We ran r2SCAN on an O atom (bonded to 3 In and 1 Ga; 2.84 Å from the defect) at an O vacancy holding one H (charge -1; as H on metal; the missing O was bonded to 2 In and 1 Ga; nearest metals Ga at 1.9 Å, In at 2.1 Å, In at 2.3 Å, In at 3.2 Å and Ga at 3.3 Å) in amorphous In-Ga oxide (In:Ga = 2:1) (remark: not checked against measurements; a learned potential made the glass; metals trap two of the electrons, and in HSE06 such forms are almost never as stable as charge +1; without the cell's charged background, about 0.2 eV higher per unit of positive charge; with the core hole its sign may differ) and found that its initial-state O 1s binding-energy shift (relative to its element's mean in the defect-free film) is -0.04 eV and its initial-state O 1s binding-energy shift (relative to the same atom without the defect) is -0.16 eV.
When an O atom (bonded to 1 In, 1 Ga and 2 Zn; 2.78 Å from the defect) at interstitial H (charge -1; as H on metal; nearest metals In at 1.8 Å, In at 2.3 Å, Ga at 2.4 Å, Ga at 2.7 Å and Ga at 3.1 Å) in amorphous In-Ga-Zn-O (In:Ga:Zn = 1:3:2) is calculated with r2SCAN (remark: not checked against measurements; a learned potential made the glass; usually not the lowest form at this charge; includes a lasting rearrangement of the glass; without the cell's charged background, about 0.2 eV higher per unit of positive charge; with the core hole its sign may differ), the initial-state O 1s binding-energy shift (relative to its element's mean in the defect-free film) is 0.25 eV and the initial-state O 1s binding-energy shift (relative to the same atom without the defect) is 0.01 eV.
We ran r2SCAN on an O atom (bonded to 2 Ga and 2 Zn; 3.12 Å from the defect) (the lower in shift of 2 such) at an O vacancy holding two H (charge 0; as two H on metals; the missing O was bonded to 2 Ga and 1 Zn; nearest metals Ga at 1.8 Å, Ga at 1.9 Å, Zn at 2.4 Å, Zn at 2.6 Å and Ga at 3.4 Å) in non-crystalline Ga-Zn oxide of metal composition Ga:Zn = 1:1 (remark: not checked against measurements; a learned potential made the glass; includes a lasting rearrangement of the glass; with the core hole its sign may differ) and found that its initial-state O 1s binding-energy shift (relative to its element's mean in the defect-free film) is 0.46 eV and its initial-state O 1s binding-energy shift (relative to the same atom without the defect) is -0.03 eV.
We ran r2SCAN on an O atom (bonded to 4 In; 3.56 Å from the defect) at interstitial H (charge +1; as a hydroxyl; nearest metals Zn at 2.4 Å, Zn at 2.5 Å, In at 2.6 Å, Zn at 2.6 Å and Zn at 3.0 Å) in amorphous In-Zn oxide (In:Zn = 2:1) (remark: not checked against measurements; a learned potential made the glass; without the cell's charged background, about 0.2 eV higher per unit of positive charge; with the core hole its sign may differ) and found that its initial-state O 1s binding-energy shift (relative to its element's mean in the defect-free film) is 0.11 eV and its initial-state O 1s binding-energy shift (relative to the same atom without the defect) is -0.05 eV.
We ran r2SCAN on an O atom (bonded to 2 In and 1 Zn; 2.89 Å from the defect) at an O vacancy with one H 3.5 Å away (charge -1; as H on metal; the missing O was bonded to 3 In and 1 Ga; the metals nearest to the vacant site are In at 1.6 Å, In at 1.8 Å, In at 2.2 Å, Zn at 3.5 Å and Ga at 3.6 Å) in glassy InGaZnO4 (remark: not checked against measurements; a learned potential made the glass; metals trap two of the electrons, and in HSE06 such forms are almost never as stable as charge +1; without the cell's charged background, about 0.2 eV higher per unit of positive charge; with the core hole its sign may differ) and found that its initial-state O 1s binding-energy shift (relative to its element's mean in the defect-free film) is -0.50 eV and its initial-state O 1s binding-energy shift (relative to the same atom without the defect) is -0.18 eV.
We ran r2SCAN on an O atom (bonded to 1 In and 3 Zn; 3.85 Å from the defect) at interstitial H (charge +1; as a hydroxyl; nearest metals Zn at 2.3 Å, Ga at 2.5 Å, Zn at 2.5 Å, In at 2.7 Å and Ga at 2.9 Å) in amorphous In-Ga-Zn-O (In:Ga:Zn = 2:1:2) (remark: not checked against measurements; a learned potential made the glass; without the cell's charged background, about 0.2 eV higher per unit of positive charge; with the core hole its sign may differ) and found that its initial-state O 1s binding-energy shift (relative to its element's mean in the defect-free film) is 0.14 eV and its initial-state O 1s binding-energy shift (relative to the same atom without the defect) is 0.33 eV.
We ran r2SCAN on an O atom (bonded to 2 In and 2 Zn; 3.62 Å from the defect) at interstitial H (charge +1; as a hydroxyl; nearest metals Zn at 2.5 Å, Zn at 2.5 Å, Zn at 2.5 Å, Zn at 2.6 Å and Zn at 2.8 Å) in amorphous In-Ga-Zn-O (In:Ga:Zn = 5:1:6) (remark: not checked against measurements; a learned potential made the glass; includes a lasting rearrangement of the glass; without the cell's charged background, about 0.2 eV higher per unit of positive charge; with the core hole its sign may differ) and found that its initial-state O 1s binding-energy shift (relative to its element's mean in the defect-free film) is -0.05 eV and its initial-state O 1s binding-energy shift (relative to the same atom without the defect) is 0.12 eV.
We ran r2SCAN on an O atom (bonded to 3 Ga; 3.04 Å from the defect) at an O vacancy (charge 0; the missing O was bonded to 3 Ga; nearest metals Ga at 1.5 Å, Ga at 1.8 Å, Ga at 2.4 Å, Zn at 3.2 Å and Ga at 3.5 Å) in amorphous Ga-Zn oxide (Ga:Zn = 5:1) (remark: not checked against measurements; a learned potential made the glass; with the core hole its sign may differ) and found that its initial-state O 1s binding-energy shift (relative to its element's mean in the defect-free film) is 0.17 eV and its initial-state O 1s binding-energy shift (relative to the same atom without the defect) is -0.35 eV.
When an O atom (bonded to 4 In; 3.12 Å from the defect) at an O vacancy with one H 3.5 Å away (charge -1; as H on metal; the missing O was bonded to 2 In and 1 Ga; the metals nearest to the vacant site are In at 1.7 Å, In at 1.8 Å, In at 2.1 Å, In at 3.0 Å and In at 3.6 Å) in amorphous In-Ga-Zn-O (In:Ga:Zn = 4:1:1) is calculated with r2SCAN (remark: not checked against measurements; a learned potential made the glass; it may ionize in a larger cell; metals trap two of the electrons, and in HSE06 such forms are almost never as stable as charge +1; without the cell's charged background, about 0.2 eV higher per unit of positive charge; with the core hole its sign may differ), the initial-state O 1s binding-energy shift (relative to its element's mean in the defect-free film) is 0.37 eV and the initial-state O 1s binding-energy shift (relative to the same atom without the defect) is -0.31 eV.
When an O atom (bonded to 4 Zn; 2.96 Å from the defect) at an O vacancy holding one H (charge +1; as H on metal; the missing O was bonded to 1 Ga and 2 Zn; nearest metals Ga at 1.7 Å, Zn at 2.0 Å, Zn at 2.1 Å, Ga at 3.0 Å and Zn at 3.4 Å) in non-crystalline Ga-Zn oxide of metal composition Ga:Zn = 1:2 is calculated with r2SCAN (remark: not checked against measurements; a learned potential made the glass; without the cell's charged background, about 0.2 eV higher per unit of positive charge; with the core hole its sign may differ), the initial-state O 1s binding-energy shift (relative to its element's mean in the defect-free film) is 0.27 eV and the initial-state O 1s binding-energy shift (relative to the same atom without the defect) is 0.19 eV.
We ran r2SCAN on an O atom (bonded to 3 Ga; 2.52 Å from the defect) at an O vacancy with one H 3.0 Å away (charge -1; as H on metal; the missing O was bonded to 3 Ga; the metals nearest to the vacant site are Ga at 1.4 Å, Ga at 1.7 Å, Ga at 2.2 Å, Ga at 3.5 Å and Ga at 3.5 Å) in non-crystalline In-Ga oxide of metal composition In:Ga = 1:5 (remark: not checked against measurements; a learned potential made the glass; metals trap two of the electrons, and in HSE06 such forms are almost never as stable as charge +1; includes a lasting rearrangement of the glass; without the cell's charged background, about 0.2 eV higher per unit of positive charge; with the core hole its sign may differ) and found that its initial-state O 1s binding-energy shift (relative to its element's mean in the defect-free film) is 0.60 eV and its initial-state O 1s binding-energy shift (relative to the same atom without the defect) is -0.08 eV.
When an O atom (bonded to 4 In; 3.11 Å from the defect) at interstitial H (charge +1; as a hydroxyl; nearest metals Zn at 2.4 Å, In at 2.6 Å, Zn at 2.7 Å, In at 2.7 Å and In at 2.8 Å) in non-crystalline In-Zn oxide of metal composition In:Zn = 5:1 is calculated with r2SCAN (remark: not checked against measurements; a learned potential made the glass; without the cell's charged background, about 0.2 eV higher per unit of positive charge; with the core hole its sign may differ), the initial-state O 1s binding-energy shift (relative to its element's mean in the defect-free film) is 0.33 eV and the initial-state O 1s binding-energy shift (relative to the same atom without the defect) is 0.03 eV.
We ran r2SCAN on an O atom (bonded to 2 In and 1 Ga; 2.83 Å from the defect) at an O vacancy holding one H (charge -1; as H on metal; the missing O was bonded to 2 In and 2 Zn; nearest metals In at 1.4 Å, In at 2.3 Å, Zn at 2.4 Å, Zn at 3.1 Å and Zn at 3.1 Å) in amorphous In-Ga-Zn-O (In:Ga:Zn = 2:1:3) (remark: not checked against measurements; a learned potential made the glass; it may ionize in a larger cell; metals trap two of the electrons, and in HSE06 such forms are almost never as stable as charge +1; without the cell's charged background, about 0.2 eV higher per unit of positive charge; with the core hole its sign may differ) and found that its initial-state O 1s binding-energy shift (relative to its element's mean in the defect-free film) is -0.24 eV and its initial-state O 1s binding-energy shift (relative to the same atom without the defect) is -0.04 eV.
When an O atom (bonded to 3 Ga; 3.50 Å from the defect) at an O vacancy (charge +2; the missing O was bonded to 3 Ga; nearest metals Ga at 1.8 Å, Ga at 2.5 Å, Ga at 2.5 Å, Ga at 2.5 Å and Ga at 3.1 Å) in glassy Ga2O3 is calculated with r2SCAN (remark: not checked against measurements; a learned potential made the glass; includes a lasting rearrangement of the glass; without the cell's charged background, about 0.2 eV higher per unit of positive charge; with the core hole its sign may differ), the initial-state O 1s binding-energy shift (relative to its element's mean in the defect-free film) is 0.22 eV and the initial-state O 1s binding-energy shift (relative to the same atom without the defect) is 0.10 eV.
When an O atom (bonded to 2 In and 2 Zn; 3.31 Å from the defect) at an O vacancy (charge +2; the missing O was bonded to 3 In and 1 Zn; nearest metals In at 2.5 Å, In at 2.6 Å, Zn at 2.7 Å, In at 2.9 Å and In at 3.4 Å) in amorphous In-Ga-Zn-O (In:Ga:Zn = 3:1:1) is calculated with r2SCAN (remark: not checked against measurements; a learned potential made the glass; without the cell's charged background, about 0.2 eV higher per unit of positive charge; with the core hole its sign may differ), the initial-state O 1s binding-energy shift (relative to its element's mean in the defect-free film) is -0.06 eV and the initial-state O 1s binding-energy shift (relative to the same atom without the defect) is 0.23 eV.
When an O atom (of a hydroxyl; neighbours Ga at 1.88 Å (which has 4 O), In at 2.17 Å (5 O); H at 0.983 Å; 0.98 Å from the defect) at an O vacancy holding two H (charge +2; as one H on metal and a hydroxyl; the missing O was bonded to 1 In and 2 Ga; nearest metals Ga at 1.9 Å, In at 1.9 Å, Ga at 3.1 Å, Ga at 3.2 Å and Ga at 3.6 Å) in amorphous In-Ga-Zn-O (In:Ga:Zn = 2:3:1) is calculated with r2SCAN (remark: not checked against measurements; a learned potential made the glass; includes a lasting rearrangement of the glass; without the cell's charged background, about 0.2 eV higher per unit of positive charge; with the core hole its sign may differ), the initial-state O 1s binding-energy shift (relative to its element's mean in the defect-free film) is 0.69 eV and the initial-state O 1s binding-energy shift (relative to the same atom without the defect) is 0.82 eV.